Computed values

Compound	Space group	Method	Undoped Seebeck coefficient (best conducting, 300 K) [μV/K]	Undoped Seebeck coefficient (best conducting, 600 K) [μV/K]	Undoped Seebeck coefficient (best conducting, 900 K) [μV/K]	Undoped Seebeck coefficient (second, 300 K) [μV/K]	Undoped Seebeck coefficient (second, 600 K) [μV/K]	Undoped Seebeck coefficient (second, 900 K) [μV/K]
bismuth sulphide (Bi2S3)	C2/m	HSE06 + SOC	-916	-561	-419	358	-249	-160